Task: estimate the r2SCAN result for a neutral missing selenium atom (site 1 of 3) in La₈As₃Se₅ [R3̄m] (simulation box of 32 atoms).
Answer: electronic DOS in a window of about ±0.4 eV centered on the Fermi energy 0.504 states/eV per atom

Task: estimate the r²SCAN+SOC result for a neutral Pb vacancy (6-fold site) in Pb2AsI [R3m] (28-atom cell, from the pure elements) (remark: doubtful: it includes the strain energy of another functional's geometry).
Answer: energy of formation 1.23 eV